Computed values

ScNbGa [P4/nmm] was studied in r²SCAN, where its volume equals 19.4 Å³ per atom.
Within r²SCAN, Y2Sc3Ni3 [R3m] is found to have a density of 5.22 g/cm³, a ΔE vs. competing phases of 99 meV per atom, a crystal binding energy relative to isolated atoms of 4.54 eV atom⁻¹ and an electronic DOS g(E_F) of 0.88 per eV per atom.
Within r2SCAN+rVV10, Zn7Al2Sn2GeTe8 [P-4m2] is found to have a volume of 28.9 Å³ per atom.
CoRu2 [P-3m1] was studied in r²SCAN, where its density equals 11.33 g/cm³, its ΔE vs. competing phases equals 108 meV per atom, its crystal binding energy relative to isolated atoms equals 5.67 eV atom⁻¹ and its electronic DOS g(E_F) equals 0.85 per eV per atom.
ZrC2O5 [P-1] was studied in HSE06+D3, where its volume equals 13.2 Å³ per atom.
antiperovskite Ca3SnO [Pm-3m] was studied in r²SCAN, where its modulus of rigidity equals 52 GPa and its Young's modulus E equals 121 GPa.
Ge3N4 [R-3m] was studied in HSE06, where its theoretical minimum vertical gap between the valence and conduction bands equals 3.84 eV.
high-pressure delta-V2O5 was studied in r2SCAN+U, where its incompressibility equals 135 GPa. Measurements on V2O5 (Pmmn) find a bulk modulus of 50 GPa.